First-principles data

At the B3LYP-D4/C-PCM with no outer waters level, aqueous-phase [Zr(C<sub>6</sub>H<sub>8</sub>N<sub>3</sub>O<sub>2</sub>)(OH)<sub>3</sub>] (distorted octahedral, singlet, ligand bound by 1 amine N, 1 carboxyl O and 1 ring N, protonated at ring N; ligand, in any protonation state: L-histidinate) shows a O-H bond length of the most positive H of 0.966 Å, a zero-point energy of 491.2 kJ/mol and a coordination number of Zr of 6.